Calculations on Hf8Ru2CoRh (I4/mmm) with MACE-MPA-0 (machine-learned potential) yield a polycrystalline shear modulus in the Voigt-Reuss-Hill approximation of 55.38 GPa, an aggregate Young's modulus Y (VRH) of 148.1 GPa, a largest normal-mode wavenumber at the simulation cell's Brillouin-zone center of 170.3 cm-1, a ΔH_mix relative to Hf4RuRh (P4/mmm) and Hf4RuCo (P4/mmm) of 5.727 meV per atom, a polycrystalline Poisson's ratio ν (Hill average) of 0.337 and a polycrystalline P-wave velocity of 4.102 km s⁻¹.